DFT results

compound; space group; functional; net magnetization [μ_B/atom]
FePO4; No. 20; r2SCAN; 0.00